Computed values

Crystal & Symmetry & Case & Functional & Remark & Result & experiment \\
\hline
BaCaF2 & R-3m & - & GGA-PBEsol & - & C$_{44}$ 19.40 GPa; Poisson's ratio (Voigt–Reuss–Hill average) 0.313; speed of sound (longitudinal, polycrystalline) 4.305 km/s; polycrystalline transverse sound velocity 2.246 km/s; Θ$_{D}$ (elastic) 253.3 K & - \\
InGaO3 & R3c & - & PBE0 & - & theoretical band gap 4.13 eV & InGaO3 (β-Ga2O3 type, C2/m): band gap = 3.3 eV (approximate) \\
TiAlH$_{6}$ & R$\bar{3}$ & - & BEEF-vdW & doubtful: it relaxed to a cell whose proportions differ from the given one's by over 8% & density of states within about 0.2 eV of the Fermi energy 0.716 states/eV per atom & - \\
LaZrCo2Si2 & P-3m1 & -3% biaxial strain in the (0001) plane & SevenNet-l3i5 (machine-learned potential) & - & lowest optical phonon frequency at Γ (imaginary shown as negative) 89.18 cm-1 & - \\
HgMn3STe3 & C2 & - & r²SCAN & - & bulk modulus K 42 GPa & - \\
Ti$_{2}$PdNiZn$_{2}$In$_{2}$ & P$\bar{4}$m2 & - & r2SCAN+rVV10 & - & volume per atom 15.5 Å^3/atom & - \\
Sr$_{2}$NaO$_{2}$Br & R$\bar{3}$m & - & SevenNet-l3i5 (machine-learned potential) & - & volume per atom 24.4 Å^3/atom & - \\
Ta$_{2}$S$_{5}$ & C2/c & - & AM05 & doubtful: it includes the strain energy of another functional's geometry & formation energy per atom -0.76 eV/atom & - \\
GaAl$_{3}$P$_{2}$As$_{2}$ & Cmm2 & - & GGA-PBEsol & - & volume per atom 21.6 Å^3/atom & - \\
Ti$_{4}$C$_{2}$GeZn & P$\bar{6}$m2 & at the lattice parameters of Ti$_{4}$C$_{2}$GeSn & PBEsol+DMFT & - & largest local d moment surviving at long times in the paramagnet 0.081 μ_B; largest unscreened (instantaneous) d-shell local moment 1.567 μ_B; quasiparticle mass enhancement 1.119 & - \\
CsRb$_{3}$Br$_{3}$I & Amm2 & - & HSE & - & theoretical band gap 4.92 eV & - \\
HfTiGe4 & Amm2 & +1.2% biaxial strain in the (001) plane & HISS+SOC & - & theoretical band gap 0.00 eV & - \\
TiMo$_{3}$B$_{4}$ & Pmm2 & at the lattice parameters of TiNb$_{3}$B$_{4}$ & GGA-PBEsol & - & ρ(300 K) 25.9 μΩ cm & - \\
TaPtPd$_{4}$ & P2/m & - & HSE & - & volume per atom 15.2 Å^3/atom & - \\
TiW$_{3}$ & Fm$\bar{3}$m & - & r²SCAN & - & bulk modulus K 262 GPa & - \\
Al3N2P & P31m & - & LAK & - & theoretical minimum direct band gap 2.440 eV & - \\